[r2SCAN meta-GGA] Cu2O (Fd-3m, #227): total energy with respect to the Pn-3m structure = 214.7 meV atom⁻¹